Calculated properties

compound, space group, system, functional, net magnetic moment μ [Bohr magnetons per atom]
BaMnPBi, I-4m2, on the lattice of BaMnPSb, PBEsol, 0.00
FePt4Ni3, P4mm, -, PBEsol, 0.80
VSiO₄, I4₁md, -, revTPSS, 0.17
Fe2Si, P63/mmc, at 6 GPa, PBE, 1.10
IrCo₃, Pmm2, +3% equibiaxial strain in (001), PBE, 1.36
Mo₃Co, Immm, with the lattice vectors of WMo₃, PBE, 0.43
TiBr3, -, "sheet, -1.5% biaxial strain in its plane", LDA, 0.25
Ni₂PtPd, P4mm, -, vdW-DF, 0.45